Calculated properties

- CeHf3O8 (P-1), oxygen vacancy (V_O), site 2i at 0.07 0.98 0.62, in the growth that favours it most: r2SCAN with HSE06 band edges (remark: further charges may be stable) formation energy with the Fermi level at midgap -0.86 eV
- Ba3O7Zr2 (I4/mmm), interstitial zirconium (Zr_i): r2SCAN with HSE06 band edges (remark: further charges may be stable) zero-phonon line for hole capture in charge state +3 4.02 eV, relaxation energy E_rel (hole capture, initial charge +3) 1.06 eV, average phonon energy for hole capture in charge state +3 64 meV, S (Huang–Rhys, lower bound) for h⁺ capture at q = +3 16.6, ΔE_b (classical, nonradiative hole capture, q = +3) 2.06 eV, emission maximum assuming radiative hole capture by a center of charge +3 2.96 eV
- Ge2LaMgPd2 (P-3m1), (10-10) face, a half layer of LaMg termination above PdGe: r²SCAN surface formation energy 1.4 J/m^2
- OI-HfO2, aluminum dopant on a hafnium site (Al_Hf): DD-RSH-CAM transition level ε(3+/+) measured from the VBM 1.32 eV, transition level ε(3+/+) measured down from the CBM 5.67 eV, transition level ε(+/−) measured from the VBM 2.27 eV, transition level ε(+/−) measured down from the CBM 4.72 eV